| Crystal | System | Method | Remark | ²H quadrupole coupling constant C_Q [MHz] | EFG asymmetry parameter η |
|---|---|---|---|---|---|
| amorphous oxide with a metal composition of In:Ga:Zn = 3:1:1 | H atom (of a hydroxyl; nearest O at 0.991 and 1.68 Å; its O has In at 2.13 Å (which has 6 O), In at 2.35 Å (6 O), In at 2.63 Å (6 O)) at an O vacancy holding two H (charge +2; as one H on metal and a hydroxyl; the missing O was bonded to 3 In; nearest metals In at 1.8 Å, In at 2.5 Å, In at 2.7 Å, Zn at 3.3 Å and In at 3.5 Å) | HSE06 on r2SCAN geometries | such values missed their lab check, which had only other elements; a learned potential made the glass | 0.212 | 0.07 |
| amorphous oxide with a metal composition of In:Ga:Zn = 3:1:2 | H atom (neighbours Ga at 1.71 Å (which has 5 O), In at 2.18 Å (3 O); nearest O at 2.56 and 2.67 Å) at an O vacancy holding two H (charge 0; as two H on metals; the missing O was bonded to 2 In and 1 Ga; nearest metals In at 1.8 Å, Ga at 2.1 Å, In at 2.4 Å, Ga at 3.1 Å and Zn at 3.4 Å) | LAK on r2SCAN geometries | such values missed their lab check, which had only other elements; a learned potential made the glass; includes a lasting rearrangement of the glass | 0.057 | 0.21 |
| amorphous Ga-Zn oxide (Ga:Zn = 1:5) | H atom (neighbours Zn at 1.63 Å (which has 3 O), Zn at 1.67 Å (3 O); nearest O at 2.76 and 2.80 Å) at an O vacancy holding one H (charge +1; as H on metal; the missing O was bonded to 4 Zn; nearest metals Zn at 1.7 Å, Zn at 2.1 Å, Zn at 2.7 Å, Zn at 2.7 Å and Ga at 3.2 Å) | r²SCAN | such values missed their lab check, which had only other elements; a learned potential made the glass | 0.051 | 0.85 |
| amorphous oxide with a metal composition of In:Ga:Zn = 1:2:1 | H atom (neighbours Zn at 1.71 Å (which has 3 O), Zn at 1.71 Å (3 O); nearest O at 2.83 and 2.86 Å) at an O vacancy holding two H (charge +2; as one H on metal and a hydroxyl; the missing O was bonded to 1 Ga and 3 Zn; nearest metals Zn at 1.8 Å, Zn at 1.9 Å, Zn at 2.1 Å, Ga at 2.4 Å and In at 3.4 Å) | LAK on r2SCAN geometries | such values missed their lab check, which had only other elements; a learned potential made the glass | 0.047 | 0.75 |
| amorphous In-Ga oxide (In:Ga = 1:5) | H atom (neighbours Ga at 1.68 Å (which has 4 O), In at 2.01 Å (5 O); nearest O at 2.50 and 2.54 Å) at an O vacancy holding two H (charge 0; as two H on metals; the missing O was bonded to 1 In and 3 Ga; nearest metals Ga at 2.1 Å, Ga at 2.1 Å, In at 2.3 Å, Ga at 2.8 Å and In at 3.5 Å) | LAK on r2SCAN geometries | such values missed their lab check, which had only other elements; a learned potential made the glass | 0.082 | 0.03 |
| indium zinc oxide (amorphous, 1 In per 2 Zn) | H atom (neighbours Zn at 1.55 Å (which has 3 O), In at 2.20 Å (5 O); nearest O at 2.35 and 2.44 Å) at interstitial H (charge -1; as H on metal; nearest metals Zn at 1.5 Å, In at 2.2 Å, Zn at 2.5 Å, In at 2.6 Å and Zn at 2.8 Å) | LAK on r2SCAN geometries | such values missed their lab check, which had only other elements; a learned potential made the glass; usually not the lowest form at this charge; includes a lasting rearrangement of the glass | 0.082 | 0.12 |
| indium gallium oxide (amorphous, 1 In per 1 Ga) | H atom (of a hydroxyl; nearest O at 0.987 and 1.76 Å; its O has Ga at 1.87 Å (which has 4 O), Ga at 2.22 Å (4 O), In at 2.36 Å (6 O)) at interstitial H (charge -1; as a hydroxyl; nearest metals Ga at 2.4 Å, Ga at 2.5 Å, In at 2.7 Å, In at 2.7 Å and Ga at 2.7 Å) | HSE06 on r2SCAN geometries | such values missed their lab check, which had only other elements; a learned potential made the glass; metals trap two of the electrons, and in HSE06 such forms are almost never as stable as charge +1; includes a lasting rearrangement of the glass | 0.230 | 0.02 |
| amorphous oxide with a metal composition of In:Ga:Zn = 1:1:2 | H atom (neighbours Ga at 1.72 Å (which has 4 O), In at 1.88 Å (5 O); nearest O at 2.46 and 2.47 Å) at interstitial H (charge -1; as H on metal; nearest metals Ga at 1.7 Å, In at 1.9 Å, Zn at 2.7 Å, In at 3.1 Å and Zn at 3.2 Å) | LAK on r2SCAN geometries | such values missed their lab check, which had only other elements; a learned potential made the glass; usually not the lowest form at this charge | 0.080 | 0.14 |
| indium gallium oxide (amorphous, 1 In per 2 Ga) | H atom (neighbours Ga at 1.63 Å (which has 4 O), Ga at 1.84 Å (5 O); nearest O at 2.43 and 2.49 Å) at an O vacancy holding one H (charge -1; as H on metal; the missing O was bonded to 2 In and 2 Ga; nearest metals Ga at 1.9 Å, Ga at 2.4 Å, In at 2.5 Å, In at 2.6 Å and In at 2.7 Å) | HSE06 on r2SCAN geometries | such values missed their lab check, which had only other elements; a learned potential made the glass; metals trap two of the electrons, and in HSE06 such forms are almost never as stable as charge +1 | 0.085 | 0.11 |
| gallium zinc oxide (amorphous, 5 Ga per 1 Zn) | H atom (of a hydroxyl; nearest O at 0.975 and 2.02 Å; its O has Ga at 1.88 Å (which has 4 O), Ga at 2.00 Å (5 O)) at interstitial H (charge -1; as a hydroxyl; nearest metals Ga at 2.4 Å, Ga at 2.6 Å, Ga at 2.6 Å, Ga at 2.8 Å and Zn at 2.8 Å) | HSE06 on r2SCAN geometries | such values missed their lab check, which had only other elements; a learned potential made the glass; it may ionize in a larger cell; metals trap two of the electrons, and in HSE06 such forms are almost never as stable as charge +1; includes a lasting rearrangement of the glass | 0.263 | 0.08 |
| indium gallium oxide (amorphous, 2 In per 1 Ga) | H atom (of a hydroxyl; nearest O at 0.973 and 2.25 Å; its O has Ga at 1.91 Å (which has 5 O), In at 2.32 Å (6 O)) at interstitial H (charge +1; as a hydroxyl; nearest metals Ga at 2.4 Å, In at 2.7 Å, Ga at 2.8 Å, Ga at 3.0 Å and In at 3.2 Å) | r²SCAN | such values missed their lab check, which had only other elements; a learned potential made the glass | 0.274 | 0.09 |
| amorphous In2O3 (a-In2O3) | H atom (of a hydroxyl; nearest O at 0.978 and 2.22 Å; its O has In at 2.27 Å (which has 6 O), In at 2.33 Å (6 O)) at interstitial H (charge +1; as a hydroxyl; nearest metals In at 2.6 Å, In at 2.8 Å, In at 2.9 Å, In at 3.2 Å and In at 3.3 Å) | r²SCAN | such values missed their lab check, which had only other elements; a learned potential made the glass | 0.266 | 0.04 |
| amorphous oxide with a metal composition of In:Ga:Zn = 2:1:3 | H atom (of a hydroxyl; nearest O at 1.009 and 1.60 Å; its O has Zn at 1.97 Å (which has 4 O), Ga at 2.18 Å (5 O), In at 2.26 Å (6 O)) at interstitial H (charge -1; as a hydroxyl; nearest metals Ga at 2.4 Å, Zn at 2.5 Å, Zn at 2.5 Å, In at 2.5 Å and Zn at 2.6 Å) | r²SCAN | such values missed their lab check, which had only other elements; a learned potential made the glass; it may ionize in a larger cell; metals trap two of the electrons, and in HSE06 such forms are almost never as stable as charge +1; includes a lasting rearrangement of the glass | 0.167 | 0.06 |
| reduced-density amorphous InGaZnO4 (ρ = 5.53 g cm⁻³) | H atom (neighbours In at 1.72 Å (which has 4 O); nearest O at 2.59 and 2.73 Å) at an O vacancy holding two H (charge 0; as two H on metals; the missing O was bonded to 2 In and 1 Zn; nearest metals In at 2.0 Å, Zn at 2.1 Å, In at 2.1 Å, Zn at 3.6 Å and Zn at 3.6 Å) | HSE06 on r2SCAN geometries | such values missed their lab check, which had only other elements; a learned potential made the glass | 0.063 | 0.02 |
| amorphous In-Ga-Zn oxide (In:Ga:Zn = 3:2:1) | H atom (of a hydroxyl; nearest O at 0.975 and 1.86 Å; its O has Zn at 2.05 Å (which has 5 O), In at 2.16 Å (6 O), In at 2.63 Å (6 O)) at interstitial H (charge +1; as a hydroxyl; nearest metals Zn at 2.4 Å, Ga at 2.5 Å, In at 2.6 Å, In at 2.9 Å and Ga at 3.0 Å) | HSE06 on r2SCAN geometries | such values missed their lab check, which had only other elements; a learned potential made the glass | 0.262 | 0.05 |
| indium gallium oxide (amorphous, 3 In per 1 Ga) | H atom (of a hydroxyl; nearest O at 0.987 and 1.84 Å; its O has In at 2.12 Å (which has 5 O), In at 2.28 Å (6 O), In at 2.30 Å (6 O)) at interstitial H (charge +1; as a hydroxyl; nearest metals In at 2.4 Å, Ga at 2.7 Å, In at 2.7 Å, In at 2.8 Å and In at 2.9 Å) | r²SCAN | such values missed their lab check, which had only other elements; a learned potential made the glass | 0.231 | 0.03 |
| amorphous oxide with a metal composition of In:Ga:Zn = 1:1:4 | H atom (of a hydroxyl; nearest O at 0.979 and 1.88 Å; its O has Ga at 1.99 Å (which has 5 O), Zn at 2.01 Å (4 O), Zn at 2.18 Å (5 O)) at interstitial H (charge +1; as a hydroxyl; nearest metals Zn at 2.4 Å, Ga at 2.5 Å, Zn at 2.7 Å, Zn at 2.7 Å and Zn at 2.7 Å) | r²SCAN | such values missed their lab check, which had only other elements; a learned potential made the glass; includes a lasting rearrangement of the glass | 0.250 | 0.01 |
| amorphous oxide with a metal composition of In:Ga:Zn = 4:2:3 | H atom (neighbours In at 2.00 Å (which has 4 O), In at 2.01 Å (5 O), In at 2.32 Å (4 O); nearest O at 2.64 and 2.70 Å) at interstitial H (charge -1; as H on metal; nearest metals In at 2.0 Å, In at 2.0 Å, In at 2.3 Å, Zn at 3.0 Å and Zn at 3.0 Å) | LAK on r2SCAN geometries | such values missed their lab check, which had only other elements; a learned potential made the glass; usually not the lowest form at this charge; includes a lasting rearrangement of the glass | 0.041 | 0.59 |
| amorphous Ga-Zn oxide (Ga:Zn = 2:1) | H atom (of a hydroxyl; nearest O at 0.975 and 2.47 Å; its O has Ga at 1.91 Å (which has 4 O), Ga at 2.02 Å (4 O)) at an O vacancy holding two H (charge +2; as one H on metal and a hydroxyl; the missing O was bonded to 3 Ga; nearest metals Ga at 1.6 Å, Ga at 2.0 Å, Ga at 2.7 Å, Ga at 3.4 Å and Ga at 3.4 Å) | HSE06 on r2SCAN geometries | such values missed their lab check, which had only other elements; a learned potential made the glass; includes a lasting rearrangement of the glass | 0.272 | 0.04 |
| amorphous In-Ga-Zn oxide (In:Ga:Zn = 2:1:1) | H atom (of a hydroxyl; nearest O at 0.986 and 1.89 Å; its O has Ga at 1.98 Å (which has 5 O), In at 2.32 Å (5 O), In at 2.34 Å (5 O)) at interstitial H (charge +1; as a hydroxyl; nearest metals Ga at 2.4 Å, In at 2.7 Å, In at 2.8 Å, Ga at 2.9 Å and Zn at 3.0 Å) | HSE06 on r2SCAN geometries | such values missed their lab check, which had only other elements; a learned potential made the glass | 0.234 | 0.06 |
| amorphous In-Ga-Zn oxide (In:Ga:Zn = 10:1:1) | H atom (of a hydroxyl; nearest O at 0.986 and 2.76 Å; its O has In at 2.15 Å (which has 5 O), In at 2.17 Å (6 O), In at 2.35 Å (5 O)) at interstitial H (charge -1; as a hydroxyl; nearest metals In at 2.4 Å, In at 2.5 Å, In at 2.6 Å, In at 2.7 Å and In at 2.9 Å) | r²SCAN | such values missed their lab check, which had only other elements; a learned potential made the glass; the structure isn't a minimum in HSE06; it may ionize in a larger cell; metals trap two of the electrons, and in HSE06 such forms are almost never as stable as charge +1; includes a lasting rearrangement of the glass | 0.238 | 0.07 |
| amorphous Ga2O3 (a-Ga2O3) | H atom (of a hydroxyl; nearest O at 1.008 and 1.52 Å; its O has Ga at 1.85 Å (which has 4 O), Ga at 1.94 Å (5 O)) at interstitial H (charge +1; as a hydroxyl; nearest metals Ga at 2.2 Å, Ga at 2.3 Å, Ga at 2.6 Å, Ga at 2.9 Å and Ga at 2.9 Å) | HSE06 on r2SCAN geometries | such values missed their lab check, which had only other elements; a learned potential made the glass; includes a lasting rearrangement of the glass | 0.173 | 0.10 |
| indium zinc oxide (amorphous, 1 In per 5 Zn) | H atom (neighbours Zn at 1.69 Å (which has 3 O), Zn at 1.86 Å (4 O), Zn at 2.01 Å (2 O); nearest O at 2.72 and 2.90 Å) at an O vacancy holding one H (charge -1; as H on metal; the missing O was bonded to 4 Zn; nearest metals Zn at 1.8 Å, Zn at 1.9 Å, Zn at 2.1 Å, Zn at 2.7 Å and Zn at 3.1 Å) | r²SCAN | such values missed their lab check, which had only other elements; a learned potential made the glass; it may ionize in a larger cell; metals trap two of the electrons, and in HSE06 such forms are almost never as stable as charge +1; the sign means little, as η is near 1 | -0.037 | 0.92 |
| amorphous oxide with a metal composition of In:Ga:Zn = 1:4:1 | H atom (neighbours Ga at 1.56 Å (which has 3 O); nearest O at 2.83 and 2.87 Å) at an O vacancy holding one H (charge +1; as H on metal; the missing O was bonded to 3 Ga; nearest metals Ga at 1.8 Å, Ga at 2.3 Å, Ga at 2.8 Å, Ga at 3.0 Å and Ga at 3.1 Å) | LAK on r2SCAN geometries | such values missed their lab check, which had only other elements; a learned potential made the glass | 0.077 | 0.07 |
| amorphous oxide with a metal composition of In:Ga:Zn = 2:2:1 | H atom (of a hydroxyl; nearest O at 0.995 and 1.74 Å; its O has Ga at 1.92 Å (which has 5 O), Zn at 2.00 Å (4 O)) at interstitial H (charge +1; as a hydroxyl; nearest metals Ga at 2.3 Å, Zn at 2.5 Å, Zn at 2.9 Å, In at 3.0 Å and In at 3.1 Å) | r²SCAN | such values missed their lab check, which had only other elements; a learned potential made the glass | 0.209 | 0.08 |
| amorphous In-Zn oxide (In:Zn = 1:1) | H atom (of a hydroxyl; nearest O at 0.976 and 2.04 Å; its O has In at 2.15 Å (which has 6 O), In at 2.23 Å (5 O), In at 2.43 Å (5 O)) at interstitial H (charge -1; as a hydroxyl; nearest metals In at 2.6 Å, In at 2.6 Å, Zn at 2.7 Å, In at 2.7 Å and Zn at 2.7 Å) | HSE06 on r2SCAN geometries | such values missed their lab check, which had only other elements; a learned potential made the glass; the structure isn't a minimum in HSE06; it may ionize in a larger cell; metals trap two of the electrons, and in HSE06 such forms are almost never as stable as charge +1; includes a lasting rearrangement of the glass | 0.268 | 0.04 |
| indium zinc oxide (amorphous, 1 In per 3 Zn) | H atom (neighbours Zn at 1.71 Å (which has 4 O), Zn at 1.76 Å (3 O); nearest O at 2.65 and 2.70 Å) at interstitial H (charge -1; as H on metal; nearest metals Zn at 1.7 Å, Zn at 1.8 Å, In at 2.7 Å, Zn at 2.7 Å and Zn at 2.9 Å) | HSE06 on r2SCAN geometries | such values missed their lab check, which had only other elements; a learned potential made the glass; usually not the lowest form at this charge | 0.042 | 0.69 |
| amorphous oxide with a metal composition of In:Ga:Zn = 1:3:6 | H atom (neighbours Ga at 1.70 Å (which has 3 O), Zn at 1.78 Å (3 O); nearest O at 2.63 and 2.76 Å) at an O vacancy holding one H (charge +1; as H on metal; the missing O was bonded to 1 In, 1 Ga and 2 Zn; nearest metals Ga at 1.9 Å, Zn at 2.0 Å, Zn at 2.4 Å, In at 2.8 Å and Zn at 3.6 Å) | LAK on r2SCAN geometries | such values missed their lab check, which had only other elements; a learned potential made the glass | 0.051 | 0.57 |
| amorphous In-Ga-Zn oxide (In:Ga:Zn = 2:1:2) | H atom (of a hydroxyl; nearest O at 1.003 and 1.61 Å; its O has In at 2.10 Å (which has 6 O), Zn at 2.15 Å (5 O), In at 2.38 Å (5 O)) at an O vacancy holding two H (charge +2; as one H on metal and a hydroxyl; the missing O was bonded to 2 In and 2 Zn; nearest metals In at 2.2 Å, In at 2.6 Å, Zn at 2.7 Å, Zn at 3.0 Å and In at 3.8 Å) | LAK on r2SCAN geometries | such values missed their lab check, which had only other elements; a learned potential made the glass; the structure isn't a minimum in HSE06 | 0.180 | 0.02 |
| amorphous oxide with a metal composition of In:Ga:Zn = 5:1:6 | H atom (of a hydroxyl; nearest O at 0.984 and 1.99 Å; its O has Ga at 2.05 Å (which has 5 O), Zn at 2.12 Å (5 O), In at 2.22 Å (5 O)) at interstitial H (charge +1; as a hydroxyl; nearest metals Zn at 2.6 Å, Ga at 2.7 Å, Zn at 2.8 Å, Zn at 2.8 Å and In at 2.9 Å) | HSE06 on r2SCAN geometries | such values missed their lab check, which had only other elements; a learned potential made the glass | 0.242 | 0.03 |
| gallium zinc oxide (amorphous, 1 Ga per 1 Zn) | H atom (neighbours Ga at 1.65 Å (which has 3 O), Zn at 1.83 Å (3 O); nearest O at 2.53 and 2.87 Å) at an O vacancy holding two H (charge 0; as two H on metals; the missing O was bonded to 2 Ga and 2 Zn; nearest metals Ga at 1.9 Å, Zn at 2.3 Å, Zn at 2.7 Å, Zn at 3.0 Å and Ga at 3.0 Å) | r²SCAN | such values missed their lab check, which had only other elements; a learned potential made the glass | 0.047 | 0.79 |